{"formula": "KGeO₂H", "sg": "#63", "xc": "GGA-PBEsol", "cell volume per atom [Å3/atom]": 22.8}
{"formula": "KCs₂OBr", "sg": "#123", "xc": "GGA-PBEsol", "frequency of the lowest Γ-point optical mode (negative values denote imaginary frequencies) [cm^-1]": -25.16}
{"formula": "Cu₃Pt₂", "sg": "#166", "xc": "r2SCAN+D3(BJ)", "cell volume per atom [Å3/atom]": 13.0}
{"formula": "Cu2CdSiSe4", "sg": "I-42m", "xc": "GGA-PBEsol", "remark": "without LO-TO splitting", "maximum zone-center phonon frequency (no LO-TO splitting) [cm^-1]": 401}
{"formula": "Pt₃TeSe₅", "sg": "#156", "xc": "HSE06+D3(BJ)", "cell volume per atom [Å3/atom]": 19.6}
{"formula": "wurtzite CdS", "sg": "P63mc", "xc": "RS-DDH", "calculated E_g [eV]": 2.29, "expt.": "band gap 2.45 eV (298 K)"}
{"formula": "GaZnHf₄N₂", "sg": "#187", "xc": "SevenNet-0 (machine-learned potential)", "frequency of the lowest Γ-point optical mode (negative values denote imaginary frequencies) [cm^-1]": 38.91}
{"formula": "MgZn5Se4Te2", "sg": "P31m", "xc": "AM05", "cell volume per atom [Å3/atom]": 25.0}